First-principles data

According to PBEsol on r²SCAN+rVV10 geometries, an unsupported (0001)-oriented slab of 6 cation layers from the P-3m1 hexagonal polymorph of La2O3 (orientation referred to a 3.9 × 3.9 × 6.1 Å cell, 2×2 in-plane repeat, clean slab, 2 Sr replacing La and 1 O vacancy per 53 Å² lateral cell, dopants in the central slab layers) (remark: not checked against measurements) has a solution energy (taking up rock-salt SrO and giving off hexagonal La2O3) of 0.600 eV per Sr and a doping-induced change in vacuum-level offset (absolute value) of 0.19 eV.